compound; space group; case; method; remark; result
Zr2ZnN; R-3m; Ti substituting for Zr, 1 in 14; r2SCAN+rVV10; -; substitution energy -0.09 eV
Cu₂GeSeTe₂; Imm2; (010) facet, thickness t = 12.3 Å; DFT-HSE06; doubtful; density of states within about 0.2 eV of the Fermi level 0.120 states/eV per atom
InGaPAs; Pmm2; (010) surface, 14.2 Å film; HISS; doubtful: it includes the strain energy of another functional's geometry; surface energy 0.73 J/m²
VMnFeCo; F4̄3m; (110) facet, thickness t = 4.0 Å; DFT-PBEsol; doubtful; surface energy 2.82 J/m²
LuAuSi; P6̄m2; (112̄0) facet, thickness t = 4.3 Å; BEEF-vdW; -; work function 4.37 eV
ZrTi₂Pt₉; P4/mmm; neutral antisite Pt on the Ti sublattice, cell size N_atoms = 24; DFT-PBEsol; doubtful: the average over energy may be far from the value at the Fermi level itself, and can even change the other way; density of states within about 0.4 eV of the Fermi level 0.544 states/eV per atom
Cd₄ZnSeTe₄; I4̄m2; Al substituting for Cd (next to 4 Te), on 1 of 20 sublattice sites; DFT-PBEsol; -; "calculated widest gap near the Fermi level 0.589 eV; calculated gap between filled and empty levels 0.000 eV"
Sc2ZrIr9; P4/mmm; neutral N interstitial, 24-atom cell; DFT-r2SCAN; -; largest shift of a host atom 0.110 Å
PtAg3; -; (11-20) film, about 8 Å thick ({110} on the underlying cubic axes), with Au for the outermost Ag; MS1; -; work function 4.90 eV
Cd₂ZnSeTe₂; Cm; (010) facet, thickness t = 8.8 Å; DFT-HSE06; -; electron affinity 3.60 eV
Nb₂CuCS₂; P3m1; (112̄0) facet, thickness t = 5.0 Å; DFT-HSE06; -; density of states within about 0.2 eV of the Fermi level 0.220 states/eV per atom
ScHfCo2; P4/mmm; -; DFT-PBEsol; -; volume 15.0 Å³ per atom
NiCuSn₆; R3̄; Co substituting for Ni, on 1 of 4 sublattice sites; HSE12; -; density of states within about 0.4 eV of the Fermi level 0.349 states/eV per atom
V₂MoAu; P4/mmm; Zn substituting for Au, on 1 of 8 sublattice sites; HSE12s; -; density of states within about 0.4 eV of the Fermi level 0.801 states/eV per atom
Hf₃VTe₈; R3̄m; nanosheet, layer count 1; rev-vdW-DF2; -; "mean distance to the nearest neighbour 2.816 Å; height between the outermost atoms 3.639 Å; lattice constant a 7.718 Å"
Fr₂HCl; R3̄m; (101̄0) facet, thickness t = 8.2 Å; DFT-r2SCAN; -; surface energy 0.22 J/m²
ilmenite NiTiO₃; R3̄; Mo substituting for Ti, 7.14% Mo substitution; DFT-PBEsol; not the ground state; "net spin moment of the cell 26 μB; largest spin moment on one atom 1.506 μB"
Sc2S2BrI; Pmm2; sheet, 1 layer; rVV10; -; formation energy -1.92 eV per atom
ZrAg₂In; Fm3̄m; -; DFT-HSE06; doubtful: it includes the strain energy of another functional's geometry; formation energy -0.16 eV per atom
Ca3Ga5; P21/m; -; N12; -; density of states within about 0.4 eV of the Fermi level 0.377 states/eV per atom
HfZr₂Co₉; R3̄m; -; DFT-PBEsol; -; formation energy -0.29 eV per atom
wurtzite GaP; P6₃mc; Ti substituting for Ga, on 1 of 18 sublattice sites; DFT-HSE06; doubtful: it includes the strain energy of another functional's geometry; substitution energy 0.53 eV
Mg₃AuAg₂; P4/mmm; (110) facet, thickness t = 9.3 Å; DFT-PBEsol; -; work function 4.04 eV
Ru₂FeAl; R3̄m; Ir substituting for Ru, on 1 of 16 sublattice sites; DFT-HSE06; -; substitution energy -0.82 eV